DFT results

[r2SCAN+rVV10 shifted to the HSE06 gap] Rb2TcBr5F (I4mm): direct absorption edge (α = 1 μm⁻¹) = 3.16 eV, theoretical absorption onset energy minus bandgap = 0.30 eV, direct absorption edge (α = 10 μm⁻¹) = 3.24 eV, linear absorption coefficient (direct transitions, 589 nm) = 0.00 per μm, ideal solar cell efficiency for a 0.5 μm thick absorber with direct absorption only = 3.0 %
[r2SCAN shifted to the HSE06 gap] Cs2KLuF6 (I4/m): direct absorption edge (α = 1 μm⁻¹) = 8.79 eV, theoretical absorption onset energy minus bandgap = 0.26 eV, direct absorption edge (α = 10 μm⁻¹) = 10.42 eV, linear absorption coefficient (direct transitions, 589 nm) = 0.00 per μm, ideal solar cell efficiency for a 0.5 μm thick absorber with direct absorption only = 0.0 %
[r2SCAN+U shifted to the HSE06 gap] LiCdMoF6 (P-31c): direct absorption edge (α = 1 μm⁻¹) = 4.51 eV, theoretical absorption onset energy minus bandgap = 1.11 eV, direct absorption edge (α = 10 μm⁻¹) = 7.30 eV, linear absorption coefficient (direct transitions, 589 nm) = 0.00 per μm, ideal solar cell efficiency for a 0.5 μm thick absorber with direct absorption only = 0.2 %
[r2SCAN+rVV10 shifted to the HSE06 gap] Cs2RbScBr6 (Pmmn): direct absorption edge (α = 1 μm⁻¹) = 4.88 eV, theoretical absorption onset energy minus bandgap = 0.16 eV, direct absorption edge (α = 10 μm⁻¹) = 5.01 eV, linear absorption coefficient (direct transitions, 589 nm) = 0.00 per μm, ideal solar cell efficiency for a 0.5 μm thick absorber with direct absorption only = 0.0 %
[r2SCAN+U shifted to the HSE06 gap] Fe2(CO3)3 (R3): direct absorption edge (α = 1 μm⁻¹) = 3.47 eV, theoretical absorption onset energy minus bandgap = 0.00 eV, direct absorption edge (α = 10 μm⁻¹) = 3.60 eV, linear absorption coefficient (direct transitions, 589 nm) = 0.00 per μm, ideal solar cell efficiency for a 0.5 μm thick absorber with direct absorption only = 1.4 %
[r2SCAN shifted to the HSE06 gap] AgZn2AlS4 (I-42m): direct absorption edge (α = 1 μm⁻¹) = 3.21 eV, theoretical absorption onset energy minus bandgap = 0.11 eV, direct absorption edge (α = 10 μm⁻¹) = 4.42 eV, linear absorption coefficient (direct transitions, 589 nm) = 0.00 per μm, ideal solar cell efficiency for a 0.5 μm thick absorber with direct absorption only = 2.8 %
[r2SCAN+U+rVV10 shifted to the HSE06 gap] InCrSbF6 (P1): direct absorption edge (α = 1 μm⁻¹) = 3.65 eV, theoretical absorption onset energy minus bandgap = 0.31 eV, direct absorption edge (α = 10 μm⁻¹) = 4.00 eV, linear absorption coefficient (direct transitions, 589 nm) = 0.00 per μm, ideal solar cell efficiency for a 0.5 μm thick absorber with direct absorption only = 0.6 %
[r2SCAN+rVV10 shifted to the HSE06 gap] YBrCl2 (C2/m): direct absorption edge (α = 1 μm⁻¹) = 5.62 eV, theoretical absorption onset energy minus bandgap = 0.29 eV, direct absorption edge (α = 10 μm⁻¹) = 5.74 eV, linear absorption coefficient (direct transitions, 589 nm) = 0.00 per μm, ideal solar cell efficiency for a 0.5 μm thick absorber with direct absorption only = 0.0 %